Simulation summary

NEVPT2 gives Ca4ZnO5 (I4/m, no. 87) a position of the ³T_2(³F) band of Ni²⁺ of 0.83 eV, a ³T1(F) crystal-field transition energy of divalent nickel of 1.48 eV and a Ni²⁺ ³A_2 → ³T_1(P) transition energy of 3.11 eV.

NEVPT2 predicts that ZnGeWO6 (P312, no. 149) has a position of the ³T_2(³F) band of Ni²⁺ of 0.76 eV, a ³T1(F) crystal-field transition energy of divalent nickel of 1.30 eV and a Ni²⁺ ³A_2 → ³T_1(P) transition energy of 3.01 eV.